| crystal | space group | system | method | remark | result |
|---|---|---|---|---|---|
| interstitial hydrogen in amorphous indium gallium zinc oxide (In:Ga:Zn = 1:1:2) | - | mean over 10 sites with 1 In + 1 Zn around the site, Fermi level at the conduction band minimum, against ½H2 | hybrid DFT (HSE06) | a learned potential made the glass; not checked against measurements | defect formation energy for q = -1, with only the hydride counted at q = -1 0.97 eV |
| amorphous organosilicate dielectric (SiCOH) averaging 0.67 methyl groups per silicon atom (simulated as Si₂₇C₁₈O₄₅H₅₄) | - | reaction Si-O + HCl → Si-Cl + H-O of one molecule with one Si-O bond, at one 1.63 Å bond picked for a low transition state, with the attacked Si bonded to 3 O and 1 C, and the leaving O to 2 Si at an angle of 140° to the bond, in the product | r²SCAN+rVV10 | the glass is a bond-switching model | internuclear distance r between the attacked silicon and the leaving oxygen 4.06 angstrom; internuclear distance r between the attacked silicon and the chlorine of the attacking molecule 2.05 angstrom; Cl(molecule)–H(transferred) distance 2.88 angstrom; O···H distance (leaving atom to transferred atom) 0.97 angstrom |
| RuAl(110) (clean surface) | - | C atom (bonded to H and 2 C, and to Ru of the surface; one of 2 alike) of intact adsorbed (2,4-dimethylpentadienyl)(ethylcyclopentadienyl)ruthenium, coverage 1.00 per nm² | r²SCAN ΔSCF on r²SCAN+rVV10 geometries | not checked against measurements; partly dissociated, with a bond stretched by over 18% | core-level C 1s binding-energy shift (relative to C bonded to H, 2 C and Ru in gaseous Ru(EtCp)(dmpd), 1.42, 1.43 and 2.20 Å from its heavy neighbours, after adding the adsorbate-free surface's work function) -0.90 eV; initial-state part of the C 1s shift (relative to C bonded to H, 2 C and Ru in gaseous Ru(EtCp)(dmpd), 1.42, 1.43 and 2.20 Å from its heavy neighbours, after adding the adsorbate-free surface's work function) 1.34 eV; final-state (screening) part of the C 1s shift (relative to C bonded to H, 2 C and Ru in gaseous Ru(EtCp)(dmpd), 1.42, 1.43 and 2.20 Å from its heavy neighbours, after adding the adsorbate-free surface's work function) -2.24 eV |
| S-covered Al(111) at a coverage of 4.8 S atoms/nm², starting from the clean surface | - | reaction S(g) → S(surface), 0.83 nm² cell | r²SCAN+rVV10 | this method missed its lab check | integral reaction energy at this coverage, averaged from zero coverage -5.06 eV |
| gas-phase reaction HfBr4 + H2S → HfBr3(SH) + HBr | - | - | PBE0-D3(BJ) | not checked against measurements | reaction enthalpy at 298 K 62.0 kJ/mol; entropy of reaction at 298 K and 1 bar 22 J/(mol K) |
| gas-phase EI fragmentation CoFCl + e⁻ → [CoF]⁺ + Cl + 2e⁻ | - | - | B2GP-PLYP-D3(BJ)//ωB97X-D3(BJ) | not checked against measurements | reaction threshold energy from thermochemistry at 0 K 12.93 eV |
| gas-phase dissociative electron attachment e⁻ + Ge(OH)(acac) → Ge(OH)⁻ + acac | - | acac: acetylacetonato | B2GP-PLYP-D3(BJ)//ωB97X-D3(BJ) | not checked against measurements | reaction threshold energy from thermochemistry at 0 K 3.66 eV |
| beta-Ga₂O₃ | - | Hf substitutional on Ga, octahedral Ga site, charge +1, no free-carrier scattering, 1e20 defects/cm³, averaged over directions | PBEsol (partly with r²SCAN force constants) + T-matrix and Boltzmann transport | the same calculation in r2SCAN missed its lab check on dopants that give free carriers; the defect's scattering is probably a little low | lattice thermal conductivity at room temperature with a boundary scattering length of 20 nm 5.08 W/(m K); lattice thermal conductivity at room temperature with a boundary scattering length of 100 nm 7.61 W/(m K); lattice thermal conductivity at room temperature with a boundary scattering length of 1000 nm 11.0 W/(m K) |
| clean Ru(0001) vs. SiOCH modelled as methylated a-SiO₂ with 2.8 Si-CH₃/nm² and 1.4 OH/nm² | - | initial uptake of tricarbonyl(trimethylenemethane)ruthenium after the inhibitor acetylacetone (enol) (100 Pa; a layer with a one-molecule gap in each cell wherever it stays), precursor at 10 Pa | transition-state theory on r²SCAN+rVV10 (no better than guessing on published processes) | this method missed its lab check on sticking probabilities; first steps on ideal surfaces, not a film's selectivity; one patch of a glass that a learned potential made; the limits are for a further step that takes 1 s or no time; the slab may have a lower form; this approach missed its lab check on selectivity; uptake on Ru(0001) is rough; uptake on SiOCH may be too low | lower limit of log10 of the uptake-rate ratio Ru(0001)/SiOCH at 250 °C 9.7; lower limit of log10 of the uptake-rate ratio Ru(0001)/SiOCH at 350 °C 8.8; upper bound of log_10(r_Ru(0001)/r_SiOCH), r = uptake rate, at 250 °C 11.1; upper bound of log_10(r_Ru(0001)/r_SiOCH), r = uptake rate, at 350 °C 12.1 |
| dissociation of SiCl₃I* into SiCl₃* and I* on the Si-terminated HfSi(210) surface (lattice parameters b < c < a) | - | - | r²SCAN+rVV10//rev-vdW-DF2 | the same calculation in rev-vdW-DF2 missed its lab check; the barrier may be too low, as DFT didn't follow the whole path; it probably has a faster way to split | Ea,app (from the gas-phase reactant) -2.03 eV |
| HI adsorbed on the O-precovered (10.7 nm⁻²), Al/Ni-terminated NiAl(110) surface | - | 0.94 nm² cell | rev-vdW-DF2 | this method missed its lab check on clean surfaces; the surface itself rearranges; an adsorbed state may be short-lived; it binds differently on the clean surface | change in adsorption energy relative to the clean surface (positive = weaker binding) -0.01 eV |
| monoclinic ordered Hf₀.₅Zr₀.₅O₂ | Pc, monoclinic | O vacancy defect neighboring a Zr vacancy defect, polar orthorhombic phase, Hf and Zr in alternate (001) planes, charge -3, spin 1/2, on the O site with 1 Hf and 2 Zr at a mean 2.11 Å, about C1 symmetry, nucleus: O with 1 Zr at 1.92 Å and 1 Hf at 2.00 Å, 4.85 Å from the atom with the most spin | hybrid DFT (HSE06) | - | net p-electron spin within the atom's projector augmented-wave sphere 0.006 electrons |
| unsaturated bond on a Si atom bonded to three C atoms, close to the interface of Al₂O₃ on 4H-SiC(0001) | - | 0.9 Å into the 4H-SiC from interface 1, the Si face, (0001), of 4H-SiC against Al2O3, total charge +1, reaction: among the atoms of Si-H + H in a bond of the channel, a step that breaks C-H, Si-H and Al-O and forms O-H | hybrid DFT (HSE06) | one path at one site in one model; a more direct path may be much lower; an end point may not be fully relaxed; more than one step, with one saddle converged; not checked against measurements | energy of the transition state relative to the neutral dangling bond alone, H2 in the gas and a hole at the valence edge of 4H-SiC -1.06 eV |
| an isolated pair of neutral Ag and Sn atoms | - | lowest electronic state found, classical scattering by the repulsive part of the potential, by centre-of-mass energy | scalar-relativistic MP2 | not checked against measurements | MTCS at 100 eV 5.36 Å²; MTCS at 300 eV 3.53 Å² |
| amorphous InGaZnO4 (cooled at 270 K/ps) | - | O atom (neighbours Zn at 1.98 Å (which has 4 O), Zn at 2.18 Å (4 O), In at 2.21 Å (6 O), In at 2.25 Å (6 O); 1.75 Å from the defect) at an O vacancy holding one H (charge +1; as H on metal; the missing O was bonded to 1 In, 1 Ga and 2 Zn; nearest metals Ga at 1.9 Å, Zn at 2.0 Å, In at 2.1 Å, Zn at 2.6 Å and Ga at 3.5 Å) | HSE06 on r²SCAN geometries | such values missed their lab check; a learned potential made the glass | C_Q (e²qQ/h) of ¹⁷O -3.86 MHz; quadrupolar asymmetry 0.47 |
| ferroelectric orthorhombic HfO₂ | - | Hf vacancy defect, net spin 1 μB at charge -3 and 0 μB at charge -4, in a metastable form at charge -4 | DD-r²SCAN | one charge is never the lowest (negative U); from an extrapolated curve; such barriers missed their lab check, and real ones can be far lower | classical hole capture barrier at charge -4 from the configuration coordinate diagram 0.18 eV |
| diffusion of the pair of substitutional S and a vacancy on Rh sites in bulk CsCl-type RhAl | - | - | DFT (r2SCAN) | not checked against measurements | diffusion barrier 3.48 eV |
| aqueous speciation reaction [WO(OH)₃(H₂O)₂] + HF = [WOF(OH)₂(H₂O)₂] + H₂O | - | - | r²SCAN-D4/SMD//B3LYP-D4 with no outer waters | not checked against measurements, and ωB97M-V/SMD's mean absolute error on binding constants is 8.1 log units | log Keq at 25 °C 8.2 |
| TiO₂ in the rutile structure | - | (111) film strained 25% of the way to the lattice of RuO2, space group Imma, the ideal rutile cell's axes a ≤ b, single domain at 0 K and fixed strain | DFT-PBEsol | the same calculation in r2SCAN+rVV10 missed its lab check; undoped rutile TiO2 comes out much too soft | smallest principal value of the zero-frequency dielectric tensor 206; principal static dielectric constant ε2 (ε1 ≤ ε2 ≤ ε3) 236; highest principal value of the static permittivity tensor 640 |
| gas-phase ion-pair formation e⁻ + AlMe(NiPr2) → AlMe⁺ + NiPr2⁻ + e⁻ | - | - | ωB97M-V//ωB97X-D3(BJ) | not checked against measurements | reaction threshold energy from thermochemistry at 0 K 9.15 eV |
| rock salt AlN | - | stress-free | DFT (r2SCAN) | - | lattice parameter a 4.039 angstrom |
| gaseous AlF3(SMe2) | - | name: (dimethyl sulfide)trifluoroaluminium | ωB97X-D3(BJ) | - | charge on the Al atom from Hirshfeld population analysis (HPA) 0.55 e; net charge on each F atom from Hirshfeld population analysis -0.32 e; Hirshfeld charge on the dimethyl sulfide ligand 0.40 e |
| amorphous Al2O3 | - | one H2 molecule, at one cell's bottleneck, in a ring of 4 Al and 4 O atoms, centred 1.88 Å from the nearest atom of the undisturbed glass, closest contact H to O 1.99 Å | r²SCAN on r²SCAN+rVV10 geometries | not checked against measurements; a learned potential made the glass | ETS − E_gas for permeation (TS: highest point of the easiest path through the glass, gas: free-gas reference state) 2.14 eV; overall diffusion barrier along the optimal minimum-energy path (MEP) through the glass, referenced to the lowest-energy site 1.84 eV |
| normal-density amorphous SiO₂ generated by bond switching | - | one CO2 molecule, at one cell's bottleneck, in a ring of 7 Si and 7 O atoms, centred 2.42 Å from the nearest atom of the undisturbed glass, closest contact C to O 2.55 Å, at the transition state | r²SCAN+rVV10 | the glass is a bond-switching model | net Bader charge on the molecule -0.04 e; max. bond length (molecule) 1.169 angstrom; maximum atomic displacement of the glass 0.29 angstrom; strain energy of the glass network 0.31 eV |
| gaseous InBr2⁺ | - | singlet, cation of: indium dibromide | ωB97X-D3(BJ) | - | charge on the In atom from Hirshfeld population analysis (HPA) 0.89 e; net charge on each Br atom from Hirshfeld population analysis 0.05 e |
| otherwise H-covered 4H-SiC(11-20) | - | band of the C-Si stretch of SiH3 bonded to C (mixed with the motion of the slab's own bonds; one mode per cell) at the reacting site after the step SiH4(g) → SiH3* + H* (at two bonded surface atoms (bare Si and bare C)), 1.1 nm² cell | DFT-PBEsol | the product may have lower forms | average length of the bonds undergoing the stretching vibration 1.905 angstrom |
| surface reaction SiHF₃* → SiF₃* + H* on the Ni-terminated δ-Ni₂Si(100) surface (axes b < a < c) | - | - | r²SCAN+rVV10//rev-vdW-DF2 | the same calculation in rev-vdW-DF2 missed its lab check; it probably has a faster way to split | barrier height from the adsorbed reactant to the transition state 0.16 eV; Ea,app (from the gas-phase reactant) -1.20 eV |
| zincblende InP | F4̄3m, cubic | B substitutional on In, in the growth that favours it most, with chemical potentials relative to the elements of -0.28 eV for B and 0 eV for In | r²SCAN+rVV10 with HSE06 band edges | not checked against measurements | defect formation energy of the 0 charge state for EF at the valence band edge 2.04 eV; defect formation energy of the -1 charge state for EF at the valence band edge 3.92 eV; defect formation energy E^f for a mid-gap Fermi level 2.04 eV |
| monoclinic ZrO2 | P21/c | vacancy of Zr, charge -1, spin 1/2, about C1 symmetry, nucleus: Zr with 7 O at 1.92 to 2.75 Å, 2.75 Å from the atom with the most spin | DD-PBE0 on HSE06 geometries | the state is in doubt; the isotropic part lacks core polarization | b(⁹¹Zr) (axial hf coupling, A∥ = a + 2b) 0.09 MHz |
| F on O's site in amorphous In-Ga-Zn oxide (In:Ga:Zn = 1:4:1) | - | - | DD-PBE0 | a learned potential made the glass; not checked against measurements | standard deviation across sites of the reaction energy ΔE for V_O (q = 0) + ½F₂ → filled vacancy (q = +1) at EF = E_CBM 0.50 eV; standard deviation across sites of the reaction energy ΔE for V_O (q = +2) + ½F₂ → filled vacancy (q = +1) at EF = E_CBM 0.57 eV |
| magnesium-doped ZrO₂ in the polar Pca2_1 phase, Mg on 3.12% of cation sites with compensating V_O on 1.56% of O sites | - | (001) film at +1% biaxial strain, one quasi-random Zr31MgO63 cell, single domain, axis 1 the long one and 3 along the polarization as counted from fluorite | DFT-PBEsol | not checked against measurements | second-order elastic constant C11 301 GPa; second-order elastic constant C22 352 GPa; second-order elastic constant C33 346 GPa; second-order elastic constant C23 113 GPa; second-order elastic constant C13 92 GPa; second-order elastic constant C12 108 GPa |
| Al–Sc pair (neutral atoms, isolated) | - | lowest electronic state found, classical scattering by the repulsive part of the potential, by centre-of-mass energy | scalar-relativistic r²SCAN | not checked against measurements | MTCS at 100 eV 3.24 Å²; MTCS at 300 eV 1.75 Å²; MTCS at 1000 eV 0.760 Å²; MTCS at 3000 eV 0.333 Å² |